First-principles data

[r2SCAN on r2SCAN+rVV10 geometries] hydroxylated α-Al2O3 (0001) facet with bridge-bonded OH at a surface concentration of 15.3/nm², C atom (in C4H10O2Sb; bonded to 2 H, O and C; one of 2 alike) of the adsorbed product of the step O-H* + Sb(OEt)3 → O-Sb(OEt)2* + EtOH, coverage 0.73 × 10¹⁴ cm⁻² (remark: the product may have lower forms): Q_Bader of C (ground state) = 0.51 e, spread of the C 1s initial-state shifts across like atoms (highest minus lowest) = 0.29 eV
[r2SCAN on r2SCAN+rVV10 geometries] hydroxylated α-cristobalite SiO2(101) (single silanols, 4.9 OH/nm²), C atom (in a molecule with no bond to the surface; bonded to 3 H and O; one of 3 alike) of intact adsorbed Si(nPr)(OMe)3, coverage 0.61 × 10¹⁴ cm⁻²: Q_Bader of C (ground state) = 0.46 e, Q_Bader of C (final state, incl. core-hole charge) = -0.59 e, adsorbate Bader electron gain in the core-hole state (overstates charge transfer) = 0.06, spread of the C 1s initial-state shifts across like atoms (highest minus lowest) = 0.33 eV